When AlTe (space group P6$_3$/mmc) is calculated with GW (G₀W₀@r²SCAN), the calculated smallest direct gap is 2.94 eV, the QP renormalization factor Z$_{VBM}$ is 0.78, the quasi-particle pole strength at the conduction band bottom is 0.79, the calculated band gap including spin-orbit coupling is 1.87 eV and the calculated direct band gap with SOC is 2.88 eV.

When Ag13Ga5 (space group Pm) is calculated with r²SCAN, the nearest-neighbour Ag–Ga distance is 2.69 angstrom and the shortest Ag–Ag distance is 2.76 angstrom.

We ran r²SCAN+rVV10 on NaCuMnTe$_2$ (space group P3m1) and found that its ab-plane hole mass is 0.41 m_0 and its hole mass parallel to the c-axis is 5.3 m_0.

We ran r²SCAN on Pt$_3$As$_2$ (space group C2/c) and found that its calculated band gap including spin-orbit coupling is 0.00 eV.

We ran r²SCAN on Ca$_3$AuGa$_2$ (space group Cmmm) and found that its intraband plasma frequency is 5.62 eV, its rms band velocity at the Fermi level is 7.71 ×10⁵ m/s, its product of resistivity and mean free path is 12.7 ×10⁻¹⁶ Ω m², its minimum plasma energy ħω_p is 5.31 eV, its ω$_p$,max is 6.12 eV and its ρλ product along the best axis is 10.4 ×10⁻¹⁶ Ω m².

When HgCo(SCN)$_4$ (space group I-4) is calculated with r²SCAN, the magnetisation μ$_{0M}$ is 0.12 T.

When Ti$_2$MoSn (space group Cmcm) is calculated with r²SCAN, the V$_{zz}$(Ti) is -3.16 ×10²¹ V/m², the EFG asymmetry parameter η at the Ti site is 0.84, the magnitude of the Ti quadrupole coupling constant is 18.9 MHz, the highest NQR transition frequency for Ti is 3.74 MHz, the V$_{zz}$(Mo) is 4.64 ×10²¹ V/m² and the EFG asymmetry parameter η at the Mo site is 0.33.

We ran r²SCAN on GdIrH$_6$ (space group R-3m) and found that its cell volume per atom is 8.5 Å^3/atom.